{"compound": "aqueous cleavage of the Si-Si bond of SiH3-SiH3 (a cluster model of silicon) by F⁻ with NH4⁺", "system": "associative route in 1 M pre-associated etchant with 3 extra explicit solvent waters", "method": "ωB97M-V/C-PCM//B3LYP-D4", "remark": "this method missed its lab check; the change with temperature is unreliable; rough, as its top isn't a saddle", "log10 k (Eyring, per bond, k in s⁻¹, 80 °C, 1 M preassociated etchant)": -1.7}
{"compound": "breaking of the Si–O bond in the SiO2 model compound SiF3-OSi(OH)3 by HF combined with ethanoic acid under aqueous conditions", "system": "associative route in 1 M pre-associated etchant with 3 extra explicit solvent waters", "method": "LC-ωPBE-D3(BJ)/SMD//B3LYP-D4", "remark": "this method missed its lab check; the change with temperature is unreliable", "log10 k (Eyring, per bond, k in s⁻¹, 80 °C, 1 M preassociated etchant)": 6.9}
{"compound": "NH2O⁻ attack on a Si(OSiH3)2(OH)-OSiH3 cluster representing SiO2 with Si–O bond rupture in aqueous medium", "system": "3 additional explicit water molecules, 1 M etchant, associative mechanism", "method": "LC-ωPBE-D3(BJ)/SMD//B3LYP-D4", "remark": "this method missed its lab check; the change with temperature is unreliable; B3LYP-D4 and ωB97M-V disagree, so the saddle may be misplaced; a lower path may exist", "log₁₀(k_TST/s⁻¹) per bond (80 °C, [etchant] = 1 M)": 2.5}
{"compound": "aqueous oxidation of the Si-Si bond of Si(SiH3)(CH3)(OH)-SiH3 (a cluster model of silicon with carbon) by HO2⁻", "system": "stepwise oxidation mechanism, 3 additional explicit waters, etchant concentration 1 mol/L", "method": "PBE0-D3(BJ)/SMD//B3LYP-D4", "remark": "this method missed its lab check; the change with temperature is unreliable", "log₁₀(k_TST/s⁻¹) per bond (80 °C, [etchant] = 1 M)": 5.6}
{"compound": "the aqueous cleavage of the Si-Ge bond of SiH2(GeH3)-GeH3 (a cluster model of SiGe) by water (helped by NH3)", "system": "3 further explicit waters, etchant at 1 mol/L, direct path with no adduct", "method": "r2SCAN-D4/SMD//B3LYP-D4", "remark": "this method missed its lab check; the change with temperature is unreliable; ωB97M-V's barriers for Ge and SiGe are far above those from measured etch rates", "log₁₀(k_TST/s⁻¹) per bond (80 °C, [etchant] = 1 M)": 1.0}
{"compound": "oxidation of the Si–H bond in the SiGe cluster model SiH2(GeH3)–H by HO2⁻ in water", "system": "stepwise oxidation mechanism, 3 additional explicit waters, etchant concentration 1 mol/L", "method": "DLPNO-CCSD(T)/CBS//B3LYP-D4 plus ωB97M-V/SMD solvation", "remark": "this method missed its lab check; the change with temperature is unreliable", "log₁₀(k_TST/s⁻¹) per bond (80 °C, [etchant] = 1 M)": 1.3}
{"compound": "the aqueous cleavage of the Si-O bond of Si(OH)F2-OSiH3 (a cluster model of SiO2) by HF2⁻", "system": "2 further explicit waters, etchant at 1 mol/L, associative path", "method": "PBE0-D3(BJ)/SMD//B3LYP-D4", "remark": "this method missed its lab check; the change with temperature is unreliable", "log₁₀(k_TST/s⁻¹) per bond (80 °C, [etchant] = 1 M)": 5.8}
{"compound": "Si-O bond-breaking step in the wet etch of Si(CH3)3-OSiH3 (low-k organosilicate glass cluster model) by aqueous HF with H3PO4", "system": "microsolvated by 3 additional H2O, c(preassociated etchant) = 1 mol/L, direct path without an adduct", "method": "r2SCAN-D4/SMD//B3LYP-D4", "remark": "this method missed its lab check; the change with temperature is unreliable", "log10 k (Eyring, per bond, k in s⁻¹, 80 °C, 1 M preassociated etchant)": -2.7, "log10 k (Eyring, per bond, k in s⁻¹, 160 °C, 1 M preassociated etchant)": -1.7}
{"compound": "OH⁻ attack on a Ge(SiH3)3-SiH3 cluster representing SiGe with Ge–Si bond rupture in aqueous medium", "system": "with 3 extra water molecules treated explicitly, 1 mol L⁻¹ etchant, direct pathway involving no adduct", "method": "ωB97M-V/C-PCM//B3LYP-D4", "remark": "this method missed its lab check; the change with temperature is unreliable; ωB97M-V's barriers for Ge and SiGe are far above those from measured etch rates", "log₁₀(k_TST/s⁻¹) per bond (80 °C, [etchant] = 1 M)": -7.8}
{"compound": "the aqueous cleavage of the Si-N bond of Si(NH2)3-NHSiH3 (a cluster model of silicon nitride) by HCl", "system": "3 further explicit waters, etchant at 1 mol/L, its parts already together, associative path", "method": "DLPNO-CCSD(T)/CBS//B3LYP-D4 plus ωB97M-V/SMD solvation", "remark": "this method missed its lab check; the change with temperature is unreliable; probably overstates the barrier, as another protonated group would leave first; ωB97M-V's Si-N barriers are far below those from measured etch rates", "log10 k (Eyring, per bond, k in s⁻¹, 80 °C, 1 M preassociated etchant)": -7.7}
{"compound": "the aqueous oxidation of the Ge-H bond of Ge(SiH3)2F-H (a cluster model of SiGe) by peracetic acid", "system": "3 further explicit waters, etchant at 1 mol/L, multistep oxidation", "method": "PBE0-D3(BJ)/SMD//B3LYP-D4", "remark": "this method missed its lab check; the change with temperature is unreliable; B3LYP-D4 and ωB97M-V disagree, so the saddle may be misplaced; ωB97M-V's barriers for Ge and SiGe are far above those from measured etch rates", "log₁₀(k_TST/s⁻¹) per bond (80 °C, [etchant] = 1 M)": -3.3}
{"compound": "the aqueous cleavage of the Si-Cl bond of Si(OH)3-Cl by acid hydrolysis with H3O⁺", "system": "3 further explicit waters, etchant at 1 mol/L, associative path", "method": "DLPNO-CCSD(T)/CBS//B3LYP-D4 plus ωB97M-V/SMD solvation", "remark": "this method missed its lab check; the change with temperature is unreliable; probably too high, as the hydronium must stay beside the bond", "log₁₀(k_TST/s⁻¹) per bond (80 °C, [etchant] = 1 M)": 0.8, "log₁₀(k_TST/s⁻¹) per bond (160 °C, [etchant] = 1 M)": 1.1}
{"compound": "Si-Si oxidation in SiH2(SiH3)-SiH3 (Si cluster model) by aqueous H2O2 + NH3", "system": "3 more explicit waters, c(etchant) = 1 mol/L, etchant preassembled, oxidation in multiple steps", "method": "LC-ωPBE-D3(BJ)/SMD//B3LYP-D4", "remark": "this method missed its lab check; the change with temperature is unreliable", "log10 k (Eyring, per bond, k in s⁻¹, 80 °C, 1 M preassociated etchant)": -4.3}
{"compound": "aqueous oxidation of the Ge-Ge bond of Ge(SiH3)2(OH)-GeH3 (a cluster model of SiGe) by HO2⁻", "system": "concerted oxidation with 3 additional explicit waters, etchant concentration 1 mol L⁻¹", "method": "PBE0-D3(BJ)/SMD//B3LYP-D4", "remark": "this method missed its lab check; the change with temperature is unreliable; ωB97M-V's barriers for Ge and SiGe are far above those from measured etch rates", "log₁₀(k_TST/s⁻¹) per bond (80 °C, [etchant] = 1 M)": 1.3}
{"compound": "the aqueous cleavage of the Ge-Sn bond of GeH2(OH)-SnH3 (a cluster model of GeSn) by water", "system": "3 further explicit waters, in pure water, direct path with no adduct", "method": "PBE0-D3(BJ)/SMD//B3LYP-D4", "remark": "this method missed its lab check; the change with temperature is unreliable", "per-bond log10 TST rate (rate in s⁻¹) in water alone at T = 80 °C": -5.5, "per-bond log10 TST rate (rate in s⁻¹) in water alone at T = 160 °C": -3.5}
{"compound": "the aqueous cleavage of the Hf-N bond of Hf(OH)3-NHHf(OH)3 (a cluster model of the oxidised surface of a nitride of Hf) by HF", "system": "3 further explicit waters, etchant at 1 mol/L, a path on which the metal first binds the new group", "method": "r2SCAN-D4/SMD//B3LYP-D4", "remark": "this method missed its lab check; the change with temperature is unreliable; rough, as its top isn't a saddle; the metal has fewer neighbors than in many solids, so may react far more easily than its film; the metal may hold too few waters; ωB97M-V's barriers on metals are below measured ones; forms with a further bridge, which can be much lower, were left out", "log₁₀(k_TST/s⁻¹) per bond (80 °C, [etchant] = 1 M)": 6.7}
{"compound": "aqueous cleavage of the Ge-Ge bond of Ge(GeH3)(OH)2-GeH3 (a cluster model of germanium) by HF with acetic acid", "system": "associative route in 1 M pre-associated etchant with 3 extra explicit solvent waters", "method": "LC-ωPBE-D3(BJ)/SMD//B3LYP-D4", "remark": "this method missed its lab check; the change with temperature is unreliable; ωB97M-V's barriers for Ge and SiGe are far above those from measured etch rates", "log10 k (Eyring, per bond, k in s⁻¹, 80 °C, 1 M preassociated etchant)": -9.9}
{"compound": "the aqueous cleavage of the Si-F bond of Si(OH)F2-F by water", "system": "3 further explicit waters, in pure water, associative path", "method": "ωB97M-V/C-PCM//B3LYP-D4", "remark": "this method missed its lab check; the change with temperature is unreliable", "per-bond log10 TST rate (rate in s⁻¹) in water alone at T = 80 °C": 5.2, "per-bond log10 TST rate (rate in s⁻¹) in water alone at T = 160 °C": 5.2}
{"compound": "OH⁻ attack on a SiH2(OH)-Ge(GeH3)3 cluster representing SiGe with Si–Ge bond rupture in aqueous medium", "system": "3 additional explicit water molecules, 1 M etchant, associative mechanism", "method": "r2SCAN-D4/SMD//B3LYP-D4", "remark": "this method missed its lab check; the change with temperature is unreliable; ωB97M-V's barriers for Ge and SiGe are far above those from measured etch rates", "log₁₀(k_TST/s⁻¹) per bond (80 °C, [etchant] = 1 M)": 4.7}
{"compound": "OH⁻ attack on a SiH(GeH3)(OH)-GeH3 cluster representing SiGe with Si–Ge bond rupture in aqueous medium", "system": "3 additional explicit water molecules, 1 M etchant, associative mechanism", "method": "LC-ωPBE-D3(BJ)/SMD//B3LYP-D4", "remark": "this method missed its lab check; the change with temperature is unreliable; ωB97M-V's barriers for Ge and SiGe are far above those from measured etch rates", "log₁₀(k_TST/s⁻¹) per bond (80 °C, [etchant] = 1 M)": 4.4}
{"compound": "aqueous cleavage of the Ge-S bond of Ge(OH)3-SGeH3 (a cluster model of sulfur-passivated germanium) by HF", "system": "3 additional explicit water molecules, 1 M etchant, associative mechanism", "method": "LC-ωPBE-D3(BJ)/SMD//B3LYP-D4", "remark": "this method missed its lab check; the change with temperature is unreliable; a lower path may exist", "log₁₀(k_TST/s⁻¹) per bond (80 °C, [etchant] = 1 M)": -0.2}
{"compound": "OH⁻ attack on a Sn(OH)3-OSn(OH)3 cluster representing SnO2 with Sn–O bond rupture in aqueous medium", "system": "hydrolytic pathway, 1 M etchant, 4 added explicit waters", "method": "ωB97M-V/C-PCM//B3LYP-D4", "remark": "this method missed its lab check; the change with temperature is unreliable; the metal has fewer neighbors than in many solids, so may react far more easily than its film; the metal may hold too few waters; ωB97M-V's barriers on metals are below measured ones; forms with a further bridge, which can be much lower, were left out", "log₁₀(k_TST/s⁻¹) per bond (80 °C, [etchant] = 1 M)": 5.7}
{"compound": "aqueous cleavage of the B-O bond of [B(OH)3-OSiH3]⁻ (a cluster model of borosilicate glass) by H3PO4", "system": "1 M etchant, +3 explicit H2O, dissociative route", "method": "ωB97M-V/C-PCM//B3LYP-D4", "remark": "this method missed its lab check; the change with temperature is unreliable", "log₁₀(k_TST/s⁻¹) per bond (80 °C, [etchant] = 1 M)": 6.9, "log₁₀(k_TST/s⁻¹) per bond (160 °C, [etchant] = 1 M)": 7.9}
{"compound": "Si-H bond breaking in Si(OH)3-H (etchant: HF, solvent: water)", "system": "3 additional explicit water molecules, 1 M etchant, associative mechanism", "method": "r2SCAN-D4/SMD//B3LYP-D4", "remark": "this method missed its lab check; the change with temperature is unreliable", "log₁₀(k_TST/s⁻¹) per bond (80 °C, [etchant] = 1 M)": 3.9}